TiVCo4 (F-43m) by DFT (r2SCAN) → ΔE_f -0.12 eV atom⁻¹
Co2FePtNi2 (P4mm) by DFT (LDA) (remark: doubtful: it includes the strain energy of another functional's geometry) → ΔE_f 0.03 eV atom⁻¹